Formula & Symmetry & Theory & Shear modulus [GPa] & Young's modulus [GPa] \\
\hline
Cu2InS3 & Fdd2 & r²SCAN & 26 & 70 \\
HoCrO3 & Pnma & r2SCAN+U & 108 & 277 \\
alpha-cobalt(II) pyrophosphate & P21/c & r2SCAN+U & 56 & 146 \\
Mn6BP & C2 & r²SCAN & 88 & 203 \\
SrZn5 & Pnma & r²SCAN & 35 & 89 \\
4H-niobium diselenide & P-6m2 & r2SCAN+rVV10 & 26 & 66 \\
Gd2NiPtO6 & P21/c & r²SCAN & 69 & 184 \\
monoclinic iron(III) phosphate & P21/c & r2SCAN+U & 31 & 79 \\
V8GaC4 & P-3m1 & r²SCAN & 112 & 286 \\
lanthanum(III) molybdate (La2Mo3O12) & C2/c & r2SCAN+U & 29 & 74 \\
MgZnS2 & P-4m2 & r²SCAN & 27 & 70 \\
Ti4CN3 & R-3m & r2SCAN+rVV10 & 210 & 508 \\
chromium selenide bromide (CrSeBr) & Pmmn & r2SCAN+rVV10 & 24 & 58 \\
Li2SrMg10 & Fmmm & r²SCAN & 15 & 39 \\
Ba2Ge & Pnma & r²SCAN & 12 & 32 \\
Rb2(OH)Br & P21/m & r2SCAN+rVV10 & 8 & 21 \\
BaV2N4 & P-31m & r²SCAN & 42 & 108 \\
TbMgSb & I4/mmm & r2SCAN+rVV10 & 40 & 100 \\
PbMgO3 & R3c & r²SCAN & 73 & 186 \\
In3AsTe3 & Cm & r2SCAN+rVV10 & 18 & 45 \\
CeRuB2 & Pnma & r²SCAN & 91 & 236 \\
CaMg4Zn2 & I4/mmm & r²SCAN & 19 & 50 \\
HfTi2C2 & R-3m & r²SCAN & 50 & 136 \\
AgIn31Sn16S16 & P2 & r2SCAN+rVV10 & 17 & 46 \\
Cu2ZrSn & P63/mmc & PBEsol & 53 & 141 \\
cubic zirconium monoboride & - & r²SCAN & 85 & 218 \\
Gd11YAl20O48 & F222 & r²SCAN & 109 & 273 \\
Li3RuO4 & P2/c & r²SCAN & 65 & 160 \\
BaSi2-type strontium digermanide & - & r2SCAN+rVV10 & 24 & 60 \\
hafnium disilicide (HfSi2) & P6422 & r²SCAN & 114 & 271 \\
Hf3Cd3O & Fd-3m & r2SCAN+rVV10 & 65 & 167 \\
Lu2ZrO5 & Cmcm & r²SCAN & 57 & 154 \\